Simulation summary

## Rb2CuTaSe4 (Fddd)
r2SCAN+rVV10 shifted to the HSE06 gap results
n(0): 2.24
optical permittivity ε_opt: 5.01
optical constant n at 589 nm: 2.40
long-wavelength birefringence: 0.178
birefringence at a wavelength of 589 nm: 0.232
Vd: 9.3

## RbZn4SbO7 (P63mc)
r2SCAN shifted to the HSE06 gap results
n(0): 1.92
optical permittivity ε_opt: 3.68
optical constant n at 589 nm: 1.98
long-wavelength birefringence: 0.009
birefringence at a wavelength of 589 nm: 0.012
Vd: 14

## K3Tl3PtO8 (R-3m)
r2SCAN shifted to the HSE06 gap results
n(0): 2.17
optical permittivity ε_opt: 4.72
optical constant n at 589 nm: 2.31
long-wavelength birefringence: 0.302
birefringence at a wavelength of 589 nm: 0.397
direct absorption edge (α = 1 μm⁻¹): 2.77 eV

## CeAsO3 (P21/c)
r2SCAN+U shifted to the HSE06 gap results
n(0): 1.98
optical permittivity ε_opt: 3.94
optical constant n at 589 nm: 2.02
long-wavelength birefringence: 0.045
birefringence at a wavelength of 589 nm: 0.049
Vd: 41